Simulation summary

r²SCAN run on tetragonal Ti4TaIn3 in I4/mmm finished: EFG Vzz (Ti) = -3.12 ×10²¹ V/m², asymmetry parameter of the electric field gradient at Ti = 0.34, magnitude of the Ti quadrupole coupling constant = 18.6 MHz, highest Ti NQR frequency = 3.94 MHz, EFG Vzz (Ta) = 5.46 ×10²¹ V/m², asymmetry parameter of the electric field gradient at Ta = 0.00